r2SCAN+rVV10 predicts that tetrakis(dimethylamido)titanium adsorbed on bare Mo(110) (1.12 nm² cell) has a minimum interatomic distance between Ti of the adsorbed molecule and Mo of the substrate surface of 2.85 Å, a minimum interatomic distance between N of the adsorbed molecule and Mo of the substrate surface of 2.23 Å, a relative lengthening of the molecule's most elongated Ti-N bond upon adsorption of 11 % and a q_Bader of the adsorbed molecule of -0.58 e.